Computed values

crystal, symmetry, case, functional, surface energy [J m⁻²]
V8N, P42/mnm, "(100) surface, 12.9 Å film", SevenNet-l3i5 (machine-learned potential), 2.52